Simulation summary

Formula & Space group & Case & Functional & Remark & Result & lab value \\
\hline
Sc$_2$Rh$_3$Au$_3$ & Pmmm, no. 47 & - & DFT (r2SCAN) & - & shear modulus G 73 GPa; Young modulus 192 GPa & - \\
BaAg$_2$GeS$_4$ & I-42m, no. 121 & - & DFT (r2SCAN) & - & crystallographic density D$_x$ 4.85 g/cm^3; signed distance to the hull of all other phases (positive above) -33 meV per atom; E$_{coh}$ per atom 3.87 eV/atom & density = 4.898 g/cm³ (tetragonal, calculated from X-ray cell) \\
SbSe$_2$ & C2/m, no. 12 & - & r²SCAN+D3 & - & energy of exfoliation 22.7 meV/Å^2 & - \\
MgTa2N3 & P63/mcm & - & DFT (r2SCAN) & - & E$_{form}$ -1.41 eV/atom & - \\
zinc orthotitanate & Imma, no. 74 & start: r²SCAN & GW (G0W0@r²SCAN) & - & theoretical energy gap 3.59 eV & Zn2TiO4 (cubic inverse spinel, Fd-3m): optical gap = 3.56 eV (direct Tauc plot, phase assigned within multiphase powder, diffuse reflectance Tauc plot) \\
CoAl$_6$Pb$_2$ & P-62m, no. 189 & - & DFT (r2SCAN) & - & crystallographic density D$_x$ 6.02 g/cm^3; signed distance to the hull of all other phases (positive above) 230 meV per atom; E$_{coh}$ per atom 3.49 eV/atom; DOS(E$_F$) 0.38 per eV per atom & - \\
BaSrO2 & R-3m & interstitial Cu & DFT (r2SCAN) & - & change in cell volume induced by one extra copper atom 17.4 Å3; net cell magnetic moment change ΔM for one added Cu atom 0.00 μB & - \\
PrPdHg$_5$ & P4/mmm, no. 123 & - & DFT (r2SCAN) & - & compression modulus 64 GPa & - \\
Al2GeO5 & Cmcm & - & DFT (r2SCAN) & - & shear modulus G 108 GPa; Young modulus 279 GPa & - \\
Ca$_2$NdNbO$_6$ & Pc, no. 7 & (010)-oriented surface & DFT (r2SCAN) & 4f levels left out & ionisation energy 5.87 eV & - \\
cristobalite-like GeSe2 & I-42d & - & r²SCAN+rVV10 & - & crystallographic density D$_x$ 4.71 g/cm^3; signed distance to the hull of all other phases (positive above) -33 meV per atom; E$_{coh}$ per atom 3.45 eV/atom & GeSe2 (amorphous): density = 4.16 g/cm³ (293 K); GeSe2 (phase not stated): cohesive energy = 3.14 eV per atom (heats of formation) \\
RbNa$_5$Bi$_2$ & Immm, no. 71 & - & r²SCAN+rVV10 & - & crystallographic density D$_x$ 3.34 g/cm^3; signed distance to the hull of all other phases (positive above) 61 meV per atom; E$_{coh}$ per atom 1.89 eV/atom; DOS(E$_F$) 0.01 per eV per atom & - \\
Pb$_{23}$FeSn$_8$Te$_{32}$ & Cm, no. 8 & - & r²SCAN+rVV10 & - & E$_{form}$ -0.41 eV/atom & - \\
hexagonal ErGaO$_3$ & - & - & DFT (r2SCAN) & - & shear modulus G 85 GPa; Young modulus 221 GPa & - \\
dry ice (carbon dioxide) & - & (111)-oriented surface & r²SCAN+rVV10 & - & specific surface energy 0.13 J m-2 & - \\
Ba$_2$ErBiO$_6$ & C2/m, no. 12 & germanium dopant on a bismuth site (Ge$_{Bi}$) & the study of a defect (r²SCAN, against HSE06's band edges, with one trapped carrier's self-interaction removed) & - & E$_f$(defect) at E$_F$ = (E$_V$ + E$_C$)/2 for the most favorable chemical potentials 1.34 eV & - \\
Sc$_7$Hg$_2$Te$_2$ & Imm2, no. 44 & - & DFT (r2SCAN) & - & V/N 23.9 Å3/atom & - \\
Zr$_5$CuSb$_3$ & P6$_3$/mcm, no. 193 & - & DFT (r2SCAN) & - & E$_{form}$ -0.77 eV/atom & - \\
iron(II) titanate & Cc, no. 9 & - & r²SCAN+U & - & E$_{form}$ -2.57 eV/atom & FeTiO3 (ilmenite, R-3): formation enthalpy = -297.9 kcal/mol (298 K) \\
Ba$_7$SrTi$_8$O$_{24}$ & I4mm, no. 107 & - & DFT (r2SCAN) & - & magnetic moment 0.00 μB/atom & - \\
Ba$_2$CuGe$_2$O$_7$ & P-42$_1$m, no. 113 & - & DFT (r2SCAN) & - & V/N 16.4 Å3/atom & - \\
Mn2Sb3O6Cl & P2/c & (010) surface & the study of adsorption in HSE06+D4 (starting from r²SCAN's structures) & - & CO adsorption energy (HSE06+D4) -0.06 eV & - \\
Bi$_8$MoSb$_3$S$_{16}$Br$_4$ & P-1, no. 2 & - & r²SCAN+rVV10 & - & theoretical energy gap 0.46 eV & - \\
Sc$_4$SbS$_3$ & P6$_3$/mmc, no. 194 & (10-12)-oriented surface & DFT (r2SCAN) & - & specific surface energy 0.89 J m-2 & - \\